## a-InGaZnO4 at a low density of 5.24 g/cm³, O atom (bonded to 2 In and 1 Zn; 2.62 Å from the defect) at interstitial H (charge -1; as a hydroxyl; nearest metals Zn at 2.5 Å, Zn at 2.6 Å, In at 2.8 Å, Ga at 2.9 Å and Zn at 3.1 Å)
r²SCAN results
remark: not checked against measurements; a learned potential made the glass; the structure isn't a minimum in HSE06; metals trap two of the electrons, and in HSE06 such forms are almost never as stable as charge +1; without the cell's charged background, about 0.2 eV higher per unit of positive charge; with the core hole its sign may differ
ΔE_B(O 1s, initial state) with respect to the pristine-film O average: -0.36 eV
O 1s binding energy shift in the initial-state approximation, relative to the same atom without the defect: 0.08 eV